Q: What does ωB97M-V//r2SCAN+rVV10 give for the reaction HfCl4 → HfCl4* (between the inhibitors) at a full inhibitor layer of (dimethylamino)trimethylsilane (bound by SiMe3(NMe2) + H* → SiC3H9* + C2H7N; 3.4 per nm²), less one molecule per cell, on amorphous InGaZnO4 with 6.9 OH/nm² (1.16 nm² cell) (remark: not checked against measurements; one patch of a glass that a learned potential made; the slab has a lower form)?
A: The E(adsorbed products) − E(separated reactants) is -2.44 eV.

Task: estimate the RPBE-D3//r2SCAN+rVV10 result for GaI3 on hydroxylated α-cristobalite SiO2(101) with 4.9 Q3 silanols per nm² (coverage 0.61 per nm², intact) (remark: the same calculation in r2SCAN+rVV10 missed its lab check; counts from the monomer, though the vapour can be largely dimers).
Answer: adsorption energy E_ads (negative = exothermic) -0.86 eV